crystal, case, theory, remark, C_Q(⁷¹Ga) [MHz]
amorphous InGaZnO4, "Ga atom (bonded to 4 O; 3.30 Å from the defect) at interstitial H (charge -1; as H on metal; nearest metals Zn at 1.8 Å, In at 1.8 Å, In at 2.6 Å, In at 3.2 Å and Ga at 3.3 Å)", HSE06 on r2SCAN geometries, such values missed their lab check; a learned potential made the glass; usually not the lowest form at this charge; includes a lasting rearrangement of the glass, 23.0